Computed values

| crystal | symmetry | system | functional | remark | formation energy [eV] |
|---|---|---|---|---|---|
| CaNiSb2 | P4/nmm | neutral Sb vacancy (4-fold site), 32-atom cell, from the pure elements | r2SCAN | - | 2.82 |
| NiSi4Ti2Zr | Pm | neutral zirconium vacancy (V(Zr)), 32-atom cell, from the pure elements | SevenNet-0 (machine-learned potential) | - | 2.94 |
| Mo3N2 | C2/c | neutral molybdenum self-interstitial (Mo(i)), 30-atom cell, Mo-rich | optPBE-vdW | doubtful: it includes the strain energy of another functional's geometry | 6.76 |
| Ta3V8Zr | P3m1 | neutral vanadium vacancy (Vac(V)) (site 3 of 4), 36-atom cell, from the pure elements | SevenNet-l3i5 (machine-learned potential) | - | 1.97 |
| C4Hf2Nb3Ti3 | P3m1 | neutral hafnium vacancy (V(Hf)) (next to 6 Hf, 3 Nb and 3 Ti), 48-atom cell, from the pure elements | r2SCAN | - | 2.51 |
| Fe8Al | I4/mmm | neutral H interstitial, 27-atom cell, Al-rich | r2SCAN | - | 0.12 |
| BiSb5Se6Te3 | P1 | neutral antisite antimony on the tellurium sublattice (Sb(Te)) (next to 2 Bi and 4 Sb), 30-atom cell, from the pure elements | rVV10 | - | 0.98 |
| Cu8MgY3 | Cm | neutral copper vacancy (V(Cu)) (site 1 of 4), 36-atom cell, from the pure elements | r2SCAN | - | 1.25 |
| Hf3O8Zr | Amm2 | neutral oxygen vacancy (V(O)) (site 1 of 6), 24-atom cell, from the pure elements | HSE06 | doubtful | 6.25 |
| BiCa5Si2 | Fmmm | neutral antisite bismuth on the calcium sublattice (Bi(Ca)) (9-fold site), 32-atom cell, from the pure elements | PBEsol | - | 1.02 |
| Pt2SSe3 | - | neutral selenium vacancy (V(Se)) (site 6 of 6) in a sheet, 36-atom cell, from the pure elements | PBEsol | - | 2.07 |
| La3Cu4P4O2 | I4/mmm | neutral Cu-on-P antisite (4-fold site), 26-atom cell, from the pure elements | N12 | doubtful: it includes the strain energy of another functional's geometry | 1.83 |
| AgMg2Y3 | P4/mmm | neutral silver vacancy (V(Ag)), 24-atom cell, from the pure elements | r2SCAN+D3(BJ) | - | 1.66 |
| Ti2B3 | Cmcm | neutral B interstitial, 50-atom cell, B-rich | HSE06 | doubtful: it includes the strain energy of another functional's geometry | 2.74 |
| CGaTi3 | Pm-3m | neutral carbon vacancy (V(C)), 40-atom cell, from the pure elements | r2SCAN+SOC | - | 2.52 |
| Al2AsGa4Sb5 | P1 | neutral gallium vacancy (V(Ga)) (site 2 of 4), 36-atom cell, from the pure elements | r2SCAN+SOC | doubtful: it includes the strain energy of another functional's geometry | 2.66 |